Calculated properties

At the r²SCAN level, an Au-on-Ta substitution in TaB2 (tantalum diboride) in #191 shows a Bader charge on Au of -0.17 e, an Au magnetic moment of 0 Bohr magnetons, an Ω_rel of 6.0 Å3, a minimum Au-B distance of 2.23 angstrom and a minimum Au-Ta distance of 2.67 angstrom.
At the r²SCAN level, an extra Au atom in organosilicate glass (SiCOH) with one methyl group to each Si (charge 0, mean over cells) (remark: the glass is a bond-switching model) shows a Bader charge of Au in the initial state of the migration of -0.45 e, an initial-state total magnetic moment for migration of 1 Bohr magnetons, a closest-atom distance from Au at the starting site for migration of 2.12 angstrom and a strain energy of the amorphous host at the initial state of the hop of 4.14 eV.
According to r²SCAN, an Au-on-Ti substitution in Ti3SiC2 (titanium silicocarbide) in #194 (most stable of the symmetry-inequivalent sites) has a Bader charge on Au of -0.45 e, an Au magnetic moment of 0 Bohr magnetons, an Ω_rel of 3.1 Å3, a minimum Au-C distance of 2.44 angstrom, a minimum Au-Si distance of 2.56 angstrom and a minimum Au-Ti distance of 3.09 angstrom.
At the r²SCAN level, an Au-on-N substitution in Ta4N3 in #139 (defect rock-salt structure with ordered vacancies, lowest of the crystallographically distinct sites) shows a Bader charge on Au of -1.50 e, an Au magnetic moment of 0 Bohr magnetons, an Ω_rel of 18.8 Å3, a minimum Au-Ta distance of 2.47 angstrom and a minimum Au-N distance of 3.11 angstrom.